DFT results

formula & case & method & remark & result \\
\hline
bare ZrO2(-111) slab of the monoclinic polymorph & reaction HfCl4 → HfCl3* + Cl* (dissociative adsorption), 1.33 nm² cell & transition-state theory on ωB97M-V//r²SCAN+rVV10 & r2SCAN+rVV10 missed its lab check on barriers; a lower path may exist & log10 of the rate constant of crossing the barrier in s⁻¹ (from the adsorbed state, 100 °C) 0.5; log10 of the rate constant of crossing the barrier in s⁻¹ (from the adsorbed state, 200 °C) 3.1; log10 of the rate constant of crossing the barrier in s⁻¹ (from the adsorbed state, 300 °C) 4.7; log10 of the rate constant of crossing the barrier in s⁻¹ (from the adsorbed state, 400 °C) 5.8 \\
bilayer-stepped 4H-SiC(000-1), otherwise H-saturated & reaction SiCl2(g) → SiCl2* (addition to dangling bonds; the Si atom bridges the two sites) at an atom of a step's edge and the lower terrace's nearest (bare Si and bare C), 2.62 nm² cell & transition-state theory on r²SCAN+rVV10 & this method missed its lab check on barriers; a barrierless path may exist & log10 of the rate constant of crossing the barrier in s⁻¹ (from the adsorbed state, 1100 °C) 12.4; log10 of the rate constant of crossing the barrier in s⁻¹ (from the adsorbed state, 1350 °C) 12.5; log10 of the rate constant of crossing the barrier in s⁻¹ (from the adsorbed state, 1600 °C) 12.5 \\
clean Si(001)-2x1 with its in-plane lattice constant changed by −1.5% & reaction Te (adatom) + Si (top layer) → Te (top layer) + Si (adatom) (an adatom's exchange into the top layer), 2.29 nm² cell & transition-state theory on RPBE//r²SCAN+rVV10 & not checked against measurements & log10 of the rate constant of crossing the barrier in s⁻¹ (400 °C) 0.1; log10 of the rate constant of crossing the barrier in s⁻¹ (600 °C) 3.1; log10 of the rate constant of crossing the barrier in s⁻¹ (800 °C) 4.9; log10 of the rate constant of crossing the barrier in s⁻¹ (1000 °C) 6.2 \\
otherwise bare Si0.25Ge0.75(001)-2×1 & reaction H* + H* → H2(g) (recombinative desorption) at the two atoms of one dimer (Si-H and Si-H), 2.51 nm² cell & transition-state theory on HSE06-D3(BJ)//r²SCAN+rVV10 & r2SCAN+rVV10 missed its lab check on barriers; one random arrangement of the alloy & log10 of the rate constant of crossing the barrier in s⁻¹ (300 °C) -7.1; log10 of the rate constant of crossing the barrier in s⁻¹ (400 °C) -4.0; log10 of the rate constant of crossing the barrier in s⁻¹ (500 °C) -1.8 \\
W(110) with 3.5 Br per nm² on its terrace & etch step *WBr2 + *Br → WBr3(g) (the W is an adatom, and takes Br from the terrace), 1.13 nm² cell & transition-state theory on r²SCAN+rVV10 & not checked against measurements; the products lie above the transition state & log10 of the rate constant of crossing the barrier in s⁻¹ (25 °C) -7.5; log10 of the rate constant of crossing the barrier in s⁻¹ (250 °C) 1.2; log10 of the rate constant of crossing the barrier in s⁻¹ (600 °C) 5.8 \\
OH-terminated α-cristobalite SiO2(101), 4.9 single SiOH/nm² & reaction O-SiMe2(NMe2)* → O-SiHMe2* + MeN=CH2 (β-hydride elimination; following O-H* + SiMe2(NMe2)2 → O-SiMe2(NMe2)* + HNMe2; the grafted Si is bonded to one O of the surface), 1.63 nm² cell & transition-state theory on ωB97M-V//r²SCAN+rVV10 with a CCSD(T) cluster correction & not checked against measurements & log10 of the rate constant of crossing the barrier in s⁻¹ (100 °C) -35.0; log10 of the rate constant of crossing the barrier in s⁻¹ (200 °C) -24.7; log10 of the rate constant of crossing the barrier in s⁻¹ (300 °C) -18.0; log10 of the rate constant of crossing the barrier in s⁻¹ (400 °C) -13.2 \\
Si(001)-(2×1):Cl surface, apart from the reacting sites & reaction PH3(g) → PH2* + H* (dissociative adsorption) at the two atoms of one dimer (bare Si and bare Si), 2.36 nm² cell & transition-state theory on r²SCAN+rVV10 & this method missed its lab check on barriers & log10 of the rate constant of crossing the barrier in s⁻¹ (from the adsorbed state, 400 °C) 8.1; log10 of the rate constant of crossing the barrier in s⁻¹ (from the adsorbed state, 600 °C) 9.1; log10 of the rate constant of crossing the barrier in s⁻¹ (from the adsorbed state, 800 °C) 9.8; log10 of the rate constant of crossing the barrier in s⁻¹ (from the adsorbed state, 1000 °C) 10.2 \\
hydroxylated bixbyite In2O3(111), with 3.4 bridging OH per nm² & reaction O-ZnEt* + H2O → O-Zn(OH)* + C2H6 (co-reactant's ligand exchange; following O-H* + ZnEt2 → O-ZnEt* + C2H6; the grafted Zn is bonded to one O and one OH of the surface), 1.78 nm² cell & transition-state theory on rev-vdW-DF2//r²SCAN+rVV10 & r2SCAN+rVV10 missed its lab check on barriers & log10 of the rate constant of crossing the barrier in s⁻¹ (from the adsorbed state, 300 °C) 2.1; log10 of the rate constant of crossing the barrier in s⁻¹ (from the adsorbed state, 400 °C) 3.7 \\
hydroxylated (010) surface of β-Ga2O3 with terminal and bridging OH densities of 5.8 and 5.8 nm⁻², respectively & reaction O-H* + SnMe4 → O-SnMe3* + CH4 (first ligand exchange), 1.37 nm² cell & transition-state theory on HSE06-D3(BJ)//r²SCAN+rVV10 & r2SCAN+rVV10 missed its lab check on barriers & log10 of the rate constant of crossing the barrier in s⁻¹ (from the adsorbed state, 100 °C) -5.6; log10 of the rate constant of crossing the barrier in s⁻¹ (from the adsorbed state, 200 °C) -1.8; log10 of the rate constant of crossing the barrier in s⁻¹ (from the adsorbed state, 300 °C) 0.7; log10 of the rate constant of crossing the barrier in s⁻¹ (from the adsorbed state, 400 °C) 2.4 \\
amorphous HfF4 & ligand transfer F* + Hacac → acac* + HF, which hands acac to a top Hf atom (originally bonded to 6 F), 1.39 nm² cell & transition-state theory on HSE06-D3(BJ)//r²SCAN+rVV10 & r2SCAN+rVV10 missed its lab check on barriers; a higher saddle may lie on the way; one site of one small amorphous model; the products lie above the transition state & log10 of the rate constant of crossing the barrier in s⁻¹ (from the adsorbed state, 150 °C) 3.7; log10 of the rate constant of crossing the barrier in s⁻¹ (from the adsorbed state, 250 °C) 5.3; log10 of the rate constant of crossing the barrier in s⁻¹ (from the adsorbed state, 350 °C) 6.4 \\
Ge(001)-(2×1):H surface, apart from the reacting sites & reaction BH3(g) → BH2* + H* (dissociative adsorption; BH2 goes to the Sn atom and H to the Ge atom) at the two atoms of one dimer (bare Ge and bare Sn), 2.56 nm² cell & transition-state theory on RPBE//r²SCAN+rVV10 & r2SCAN+rVV10 missed its lab check on barriers & log10 of the rate constant of crossing the barrier in s⁻¹ (from the adsorbed state, 300 °C) 10.4; log10 of the rate constant of crossing the barrier in s⁻¹ (from the adsorbed state, 400 °C) 10.8; log10 of the rate constant of crossing the barrier in s⁻¹ (from the adsorbed state, 500 °C) 11.1 \\
otherwise clean Ge(001)-2×1 & reaction Cl* + H* → HCl(g) (recombinative desorption) at neighbouring atoms of two dimers in one row (Ge-Cl and Ge-H), 2.56 nm² cell & transition-state theory on HSE06-D3(BJ)//r²SCAN+rVV10 & r2SCAN+rVV10 missed its lab check on barriers; the products lie above the transition state & log10 of the rate constant of crossing the barrier in s⁻¹ (300 °C) 1.2; log10 of the rate constant of crossing the barrier in s⁻¹ (400 °C) 2.9; log10 of the rate constant of crossing the barrier in s⁻¹ (500 °C) 4.2 \\
Ru(0001) with 1.0 Cl/nm² on the terrace & etch step *RuCl + *Cl → RuCl2(g) (the Ru is an adatom, and takes Cl from the terrace), 1.01 nm² cell & transition-state theory on r²SCAN+rVV10 & not checked against measurements; a higher saddle may lie on the way; the products lie above the transition state & log10 of the rate constant of crossing the barrier in s⁻¹ (25 °C) 3.2; log10 of the rate constant of crossing the barrier in s⁻¹ (250 °C) 7.2; log10 of the rate constant of crossing the barrier in s⁻¹ (600 °C) 9.4 \\
unrelaxed (coherent) Si0.5Ge0.5(001)-(2×1) layer with the in-plane lattice of Si, −2.0% strain, H-terminated surface & reaction Si3H8(g) + H* → SiH3* + Si2H6(g) (exchange with a surface group; the molecule's Si atom gives one of its own H atoms to the leaving group, and takes the surface's) at a surface Si atom, 2.36 nm² cell & transition-state theory on ωB97M-V//r²SCAN+rVV10 & not checked against measurements; a higher saddle may lie on the way; one random arrangement of the alloy & log10 of the rate constant of crossing the barrier in s⁻¹ (from the adsorbed state, 800 °C) 3.5; log10 of the rate constant of crossing the barrier in s⁻¹ (from the adsorbed state, 1000 °C) 5.0 \\
Mo(110) with 8.0 F/nm² on the terrace & etch step *MoOF + *F → MoOF2(g) (the Mo is an adatom, and takes F from the terrace), 1.12 nm² cell & transition-state theory on rev-vdW-DF2//r²SCAN+rVV10 & not checked against measurements; a lower path may exist; other bonds change too; the products lie above the transition state & log10 of the rate constant of crossing the barrier in s⁻¹ (25 °C) -2.3; log10 of the rate constant of crossing the barrier in s⁻¹ (250 °C) 4.4; log10 of the rate constant of crossing the barrier in s⁻¹ (600 °C) 8.0 \\
bare TiO2-terminated tetragonal SrTiO3(001) & etch step *Ti + *OH + HBr(g) → *Ti-Br + H2O(g) (HBr turning OH into H2O, with its Br going to Ti; once the site has reacted with 1 HBr), 1.21 nm² cell & transition-state theory on ωB97M-V//r²SCAN+rVV10 & not checked against measurements; a barrierless path may exist; the products lie above the transition state; the reference surface relaxed to a lower form & log10 of the rate constant of crossing the barrier in s⁻¹ (from the adsorbed state, 25 °C) 9.4; log10 of the rate constant of crossing the barrier in s⁻¹ (from the adsorbed state, 250 °C) 10.9; log10 of the rate constant of crossing the barrier in s⁻¹ (from the adsorbed state, 600 °C) 11.7 \\
fluorinated α-Al2O3(0001) with 10.2×10¹⁴ F/cm² & ligand transfer F* + TiCl4 → Cl* + TiFCl3, which hands Cl to a top Al atom (originally bonded to 2 O and 2 F), 1.37 nm² cell & transition-state theory on rev-vdW-DF2//r²SCAN+rVV10 & r2SCAN+rVV10 missed its lab check on barriers; a higher saddle may lie on the way; a lower path may exist; the products lie above the transition state; the starting site has a lower form & log10 of the rate constant of crossing the barrier in s⁻¹ (from the adsorbed state, 150 °C) 11.8; log10 of the rate constant of crossing the barrier in s⁻¹ (from the adsorbed state, 250 °C) 11.9; log10 of the rate constant of crossing the barrier in s⁻¹ (from the adsorbed state, 350 °C) 12.1 \\
H-covered Ge(001)-2×1, with one Ga atom as the first atom's partner in its dimer & reaction H* + H* → H2(g) (recombinative desorption) at neighbouring atoms of two dimers in one row (Ge-H and Ge-H), no H on Ga, 2.56 nm² cell & transition-state theory on RPBE//r²SCAN+rVV10 & r2SCAN+rVV10 missed its lab check on barriers & log10 of the rate constant of crossing the barrier in s⁻¹ (300 °C) 1.7; log10 of the rate constant of crossing the barrier in s⁻¹ (400 °C) 3.4; log10 of the rate constant of crossing the barrier in s⁻¹ (500 °C) 4.7 \\
clean (10-10) face of AlN & reaction N2H4(g) → N2H3* + H* (dissociative adsorption; N2H3 goes to the Al atom and H to the N atom) at two bonded surface atoms (bare Al and bare N), 1.23 nm² cell & transition-state theory on rev-vdW-DF2//r²SCAN+rVV10 & r2SCAN+rVV10 missed its lab check on barriers & log10 of the rate constant of crossing the barrier in s⁻¹ (from the adsorbed state, 1100 °C) 11.6; log10 of the rate constant of crossing the barrier in s⁻¹ (from the adsorbed state, 1350 °C) 11.9; log10 of the rate constant of crossing the barrier in s⁻¹ (from the adsorbed state, 1600 °C) 12.0 \\
β-Si3N4(0001) with 6.0 NH2 and 6.0 NH per nm² & reaction N-SiH(NMe2)2* + NH3 → N-SiH(NH2)(NMe2)* + HNMe2 (co-reactant's ligand exchange; following N-H* + SiH(NMe2)3 → N-SiH(NMe2)2* + HNMe2; the grafted Si is bonded to one NH of the surface), 1.50 nm² cell & transition-state theory on r²SCAN+rVV10 & this method missed its lab check on barriers & log10 of the rate constant of crossing the barrier in s⁻¹ (from the adsorbed state, 300 °C) -2.3; log10 of the rate constant of crossing the barrier in s⁻¹ (from the adsorbed state, 400 °C) -0.3 \\
monoclinic HfO2(-111) with hydroxyl coverages of 2.3 OH/nm² (terminal) and 2.3 OH/nm² (bridging) & reaction O-H* + Hf(OtBu)4 → O-Hf(OtBu)3* + tBuOH (first ligand exchange), 1.31 nm² cell & transition-state theory on r²SCAN+rVV10 & this method missed its lab check on barriers; a higher saddle may lie on the way; crowded by its periodic images; the products lie above the transition state & log10 of the rate constant of crossing the barrier in s⁻¹ (from the adsorbed state, 100 °C) -1.6; log10 of the rate constant of crossing the barrier in s⁻¹ (from the adsorbed state, 200 °C) 1.4; log10 of the rate constant of crossing the barrier in s⁻¹ (from the adsorbed state, 300 °C) 3.4; log10 of the rate constant of crossing the barrier in s⁻¹ (from the adsorbed state, 400 °C) 4.8 \\
(100) crystal plane of beta-phase ZrF4, as a surface & ligand transfer F* + AlCl(CH3)2 → Cl* + AlF(CH3)2, which hands Cl to a top Zr atom (originally bonded to 6 F), 1.54 nm² cell & transition-state theory on r²SCAN+rVV10 & this method missed its lab check on barriers; a higher saddle may lie on the way; a lower path may exist; the products lie above the transition state & log10 of the rate constant of crossing the barrier in s⁻¹ (from the adsorbed state, 150 °C) 8.8; log10 of the rate constant of crossing the barrier in s⁻¹ (from the adsorbed state, 250 °C) 9.5; log10 of the rate constant of crossing the barrier in s⁻¹ (from the adsorbed state, 350 °C) 10.0 \\
bare Co(0001) facet & reaction MoCl3* → MoCl2* + Cl* (further dissociation; following MoCl5 → MoCl4* + Cl* and then MoCl4* → MoCl3* + Cl*; the grafted Mo is bonded to five Co of the surface), 0.84 nm² cell & transition-state theory on rev-vdW-DF2//r²SCAN+rVV10 & not checked against measurements; the reference surface isn't in its lowest form & log10 of the rate constant of crossing the barrier in s⁻¹ (from the start of the path, 100 °C) 10.7; log10 of the rate constant of crossing the barrier in s⁻¹ (from the start of the path, 200 °C) 11.1; log10 of the rate constant of crossing the barrier in s⁻¹ (from the start of the path, 300 °C) 11.4; log10 of the rate constant of crossing the barrier in s⁻¹ (from the start of the path, 400 °C) 11.6 \\
unrelaxed (coherent) Si0.75Ge0.25(001)-(2×1) layer with the in-plane lattice of Si, −1.0% strain, H-terminated surface & reaction SiCl2(g) + H* → SiHCl2* (insertion in a surface bond) at a surface Si atom, 2.36 nm² cell & transition-state theory on rev-vdW-DF2//r²SCAN+rVV10 & not checked against measurements; one random arrangement of the alloy & log10 of the rate constant of crossing the barrier in s⁻¹ (from the adsorbed state, 800 °C) 9.2; log10 of the rate constant of crossing the barrier in s⁻¹ (from the adsorbed state, 1000 °C) 9.7 \\